formula & symmetry & system & method & remark & result \\
\hline
VPt2Si3 & Pmc21 & - & PET-OMat-S (machine-learned potential) & without LO-TO splitting & highest optical phonon frequency at Γ 401 cm-1 \\
α-germanium monotelluride & - & -2% equibiaxial strain in (0001) & PBE & - & lowest ω_opt(Γ) (< 0 if imaginary) 112.7 cm-1 \\